Calculated properties

We ran a calculation of effective masses (r²SCAN on HSE06+D3's structure, without spin-orbit coupling) on Cu<sub>3</sub>Ge<sub>4</sub>Te<sub>2</sub>I<sub>7</sub> (P3m1) (remark: or more) and found that its effective electron mass m<sub>n</sub>* in the direction of largest mass is 50 m_0 and its highest hole effective mass in any crystal direction is 50 m_0.
We ran DFT (r2SCAN) on ScGeH (Cmcm) and found that its mean atomic volume is 13.2 Å3/atom.
We ran DFT (r2SCAN) on kyawthuite (BiSbO4) (C2/c) and found that its CBM effective mass is 0.76 m_0.
We ran DFT (r2SCAN) on KAlSi2O6 (P21) and found that its magnetization M is 0.00 μ_B/atom.
When ScGaN2 (Pmc21) is calculated with r²SCAN+rVV10, the highest piezoelectric coupling k² for thickness-longitudinal vibration is 21.3 %, the maximum longitudinal piezoelectric strain coefficient is 37.0 pC/N, the maximum longitudinal piezoelectric stress coefficient is 2.43 C/m2, the highest longitudinal piezoelectric g constant is 156.6 mV m/N, the hydrostatic piezoelectric charge coefficient is 9.8 pC/N and the largest shear piezoelectric strain constant is 43.6 pC/N.
When La3TlN (No. 221) is calculated with DFT (r2SCAN), the minimum over directions of the r2SCAN phonon-limited resistivity ρ at 300 K is 41.94 μΩ-cm, the r2SCAN electrical resistivity anisotropy ratio (max/min) is 1, the phonon-limited resistivity at 77 K from the Ziman formula (r2SCAN) is 7.26 μΩ-cm, the temperature coefficient of the phonon-limited resistivity at 300 K in r2SCAN is 0.365 % per K, the r2SCAN Drude scattering time τ at 300 K is 12.3 fs and the plasma energy ħω_p (r2SCAN) is 3.08 eV.
We ran r²SCAN, of the electrons alone, at long wavelengths on ZrBr2Cl2 (Cmmm) and found that its birefringence magnitude is 0.283 and its index of refraction is 1.957.
We ran DFT (r2SCAN) on KAg<sub>3</sub>O<sub>2</sub> (Ibam) and found that its volumetric mass density is 6.03 g cm⁻³ and its cohesive energy per atom is 3.03 eV atom⁻¹.